First-principles data

| Formula | Symmetry | System | Functional | Remark | Result |
|---|---|---|---|---|---|
| Pd₂HfAg | P4/mmm | - | HSEsol | - | volume 16.4 Å3/atom |
| Au₃Cr | Pm-3m | - | rSCAN | - | volume 17.1 Å3/atom |
| ordered InI₀.₅Cl₀.₅ | C2/m | - | r²SCAN | doubtful: it relaxed to a cell whose proportions differ from the given one's by over 8% | enthalpy of formation -0.78 eV/atom |
| GaInZnSe₄ | I-4 | - | MACE-MPA-0 (machine-learned potential) | - | bulk modulus K 36 GPa |
| ScInAl2N4 | P-4m2 | -2.4% biaxial strain in the (100) plane | r²SCAN | - | volume 12.2 Å3/atom |
| Al₂PBi | I-42d | - | v2-sregTM | - | calculated bandgap 1.04 eV |
| Al₆PAs₂Sb₃ | P3m1 | - | GGA-PBEsol | - | me* 0.13 mₑ |
| AuFe₄Ti | F-43m | - | MACE-MPA-0 (machine-learned potential) | - | lowest Γ-point phonon frequency excluding acoustic modes (imaginary reported as negative) 107.3 cm-1 |
| Sc₄S₃O₅ | Cm | - | HSE | - | me* 1.12 mₑ |
| PdCu₂Ti | P4/mmm | - | HSE | - | volume 14.2 Å3/atom |
| GaRhCa₂N | P4/mmm | - | vdW-DF3-opt1 | - | volume 18.4 Å3/atom |
| AuScO₂ | P6₃/mmc | - | GGA-PBEsol | - | volume 13.6 Å3/atom |
| NiPtBi2 | P-3m1 | - | GGA-PBEsol | - | volume 20.8 Å3/atom |
| AlCd₂AgS₄ | I-42m | - | r²SCAN | - | volume 23.3 Å3/atom |
| ordered Zr₀.₅Ti₀.₅O₂ | C2 | biaxially strained by -1.5% in the (001) plane | MS-PBEl | doubtful | volume 13.0 Å3/atom |
| ordered MgS₀.₆Se₀.₄ | Cm | biaxially strained by -1.2% in the (001) plane | DFT-LDA | - | strain energy 1.343 meV atom⁻¹; average in-plane stress (tensile positive) -0.765 GPa |
| ZnAsSe | P-3m1 | - | GGA-PBEsol | - | enthalpy of formation -0.25 eV/atom |
| HgGa2Se2Te2 | C2 | - | r²SCAN | - | enthalpy of formation -0.48 eV/atom |
| AlInCd₃S₆ | R3m | constrained to the Zn₃InAlS₆ lattice | r2SCAN+D3(BJ) | - | average distance from each atom to its closest neighbor 2.380 Å; average nearest-neighbor distance at the 4-coordinate Cd site 2.403 Å |
| PbAgSc | F-43m | - | GGA-PBEsol | without LO-TO splitting | ω_max(Γ) 188 cm-1 |
| Ru2Cu2Co | Immm | - | DFT-LDA | doubtful: it includes the strain energy of another functional's geometry | enthalpy of formation 0.32 eV/atom |
| ordered In₀.₁₂₅Ga₀.₃₇₅Al₀.₅Sb | R3m | - | r²SCAN | - | hole effective mass (harmonic mean over directions) 0.179 mₑ |
| BeZn3S4 | I-42m | - | mBJ | - | me* 0.30 mₑ |
| In₆Au₂AgNi₃ | R-3 | - | r²SCAN | - | lowest Γ-point phonon frequency excluding acoustic modes (imaginary reported as negative) 59.58 cm-1 |